Computed values

At the PET-OMat-S (machine-learned potential) level, a neutral Mg monovacancy (V_Mg) (site 3 of 3) in Sr2Mg4SnGe3 (P-4m2, No. 115) (30 atoms per supercell, pure elements as reference) shows an E_form of 0.51 eV.
At the r²SCAN+D3(BJ) level, a neutral Sb monovacancy (V_Sb) (site 4 of 5) in In3GaAlSb5 (Imm2, No. 44) (30 atoms per supercell, pure elements as reference) shows an E_form of 2.77 eV.
At the DFT-r2SCAN level, a neutral Rh monovacancy (V_Rh) in Mn2RhGa (F-43m, No. 216) (32 atoms per supercell, pure elements as reference) (remark: not the ground state; doubtful: it includes the strain energy of another functional's geometry) shows an E_form of 2.89 eV.
According to AM05, a neutral N interstitial in Ca3InN3 (Cmcm) (28-atom cell, from the pure elements) (remark: doubtful: it includes the strain energy of another functional's geometry) has an E_form of 0.77 eV.
At the DFT-PBEsol level, a neutral Al interstitial (Al_i) in Zn3Al2O6 (R3m, No. 160) (44 atoms per supercell, pure elements as reference) (remark: doubtful) shows an E_form of 3.93 eV.
At the r²SCAN+rVV10 level, a neutral Ge monovacancy (V_Ge) (4-fold site) in GeS (Amm2, No. 38) (24-site supercell, μ_Ge at the Ge-rich limit) shows an E_form of 1.17 eV.
According to DFT-PBEsol, neutral antisite In on the Ga sublattice (In_Ga) in InGaBP3 (Imm2, No. 44) (30 atoms per supercell, pure elements as reference) has an E_form of 0.90 eV.
According to OFR2, a neutral Al monovacancy (V_Al) (5-fold site) in La2Pd4InAl3 (C222, No. 21) (30 atoms per supercell, pure elements as reference) (remark: doubtful: it includes the strain energy of another functional's geometry) has an E_form of 2.06 eV.
At the DFT-PBEsol level, a neutral Ni vacancy (next to 2 Fe, 6 Ni and 4 Pt) in FePt4Ni3 (P4mm) (32-atom cell, from the pure elements) shows an E_form of 1.55 eV.
At the DFT-PBEsol level, a neutral O monovacancy (V_O) (4-fold site) in YWO4 (Cmmm, No. 65) (24 atoms per supercell, pure elements as reference) (remark: doubtful: the cell isn't fully relaxed) shows an E_form of 4.08 eV.
According to DFT-PBEsol, a neutral Te vacancy in Cu3SiTe4 (I-42m) (32-atom cell, from the pure elements) has an E_form of 2.40 eV.
At the vdW-DF-cx level, a neutral Zn monovacancy (V_Zn) (site 1 of 5) in MgZn5S3Te3 (P3m1, No. 156) (36 atoms per supercell, pure elements as reference) (remark: doubtful: it includes the strain energy of another functional's geometry) shows an E_form of 2.21 eV.
At the DFT-PBEsol level, the neutral O interstitial (O_i) in Mg4RhNi (I422, No. 97) (24 atoms per supercell, pure elements as reference) shows an E_form of -3.61 eV.
At the DFT-r2SCAN level, a neutral Pd monovacancy (v_Pd) (site 4 of 4) in V2Pd9Bi (P4/mmm, No. 123) (24 atoms per supercell, pure elements as reference) (remark: doubtful) shows an E_form of 1.31 eV.
At the DFT-HSE06 level, a neutral Nb vacancy (site 1 of 2) in K3TaNb2O9 (Pm) (30-atom cell, from the pure elements) (remark: doubtful: it includes the strain energy of another functional's geometry) shows an E_form of 19.29 eV.
At the BEEF-vdW level, a neutral Si vacancy (site 3 of 3) in La2Ni3ZnSi4 (P-4m2) (30-atom cell, from the pure elements) (remark: doubtful: it includes the strain energy of another functional's geometry) shows an E_form of 2.38 eV.